* metathesis reaction MoCl₄ + GeH₄ → MoHCl₃ + GeH₃Cl in the gas phase: ωB97X-D3(BJ) R_Mo–Cl (reacting bond in reactant 1) 2.22 angstrom, Mayer bond order of the first reactant's reacting molybdenum–chlorine bond 1.12, Hirshfeld charge q_Mo in reactant 1 0.61 e, second reactant's reacting Ge–H bond length 1.53 angstrom, Mayer bond order (MBO) of the reactive Ge–H bond in the second reactant 0.96, Hirshfeld partial charge on the Ge atom of the second reactant 0.24 e
* a-In–Ga–Zn–O with cation ratio In:Ga:Zn = 10:1:1, O atom (neighbours Ga at 2.00 Å (which has 5 O), In at 2.09 Å (5 O), In at 2.15 Å (5 O), In at 2.36 Å (6 O)), defect-free, quenched sample 6, 1 eV broadening, energy scale calibrated to ZnO's measured peak: r2SCAN with a full core hole (remark: not checked against measurements; a learned potential made the glass) oxygen K-edge photoabsorption cross section at peak 1 of 2 1.02 Mb, σ_peak (O K-edge, 2nd of 2 peaks) 0.79 Mb